First-principles data

crystal  symmetry  theory  mass per unit volume [g/cc]  mean distance to the closest neighbouring atom [Å]  cell parameter a [Å]  unit cell dimension c [Å]  ⟨dNN⟩ (Hg site, 4-fold coordination) [Å]
rhombohedral Be2Hg3Se2Te3  #160  r²SCAN  6.905  2.536  4.255  53.39  2.727